Calculated properties

Task: estimate the WC result for hexagonal close-packed iridium (-3% biaxial strain parallel to (11-20)).
Answer: density of states within about 0.2 eV of the Fermi energy 1.209 states/eV per atom

Task: estimate the RPBE result for rock-salt indium mononitride (+1.6% biaxial strain parallel to (001)) (remark: doubtful).
Answer: density of states within about 0.2 eV of the Fermi energy 0.033 states/eV per atom

Task: estimate the DFT-LDA result for Ge7C in P3m1.
Answer: density of states within about 0.2 eV of the Fermi energy 0.103 states/eV per atom

Q: What does WC give for trigonal Mo1 N2 Nb1 in P-3m1, trigonal (at 10 GPa)?
A: The density of states within about 0.2 eV of the Fermi energy is 0.378 states/eV per atom and the Fermi-surface average of vF is 6.303 10⁵ m/s.